Simulation summary

| compound | space group | system | theory | surface energy σ [J m-2] |
|---|---|---|---|---|
| (51-2) Ga8Ni3Y3 surface | Cm, #8 | nonmagnetic calculation | DFT (PBEsol) | 1.3 |
| Mn5Fe | Cmmm | (131) surface | r2SCAN meta-GGA | 1.9 |
| (103) Au4Cu3Pd surface | P4/mmm, #123 | - | r2SCAN meta-GGA | 1.2 |
| (212) CaBaTe4 surface | P4/nbm, #125 | - | r²SCAN+rVV10 | 0.5 |
| (11-20) Cs3OBr surface | P6_3/mmc, #194 | - | r²SCAN+rVV10 | 0.2 |
| (210) MgThC surface | P4/nmm, #129 | - | r2SCAN meta-GGA | 1.1 |
| dicadmium stannate (Cd2SnO4) | Pbam, #55 | (111) slab | r²SCAN+rVV10 | 1.3 |
| (110) cubic AlLiK2F6 surface | Fm-3m, #225 | - | r2SCAN meta-GGA | 0.6 |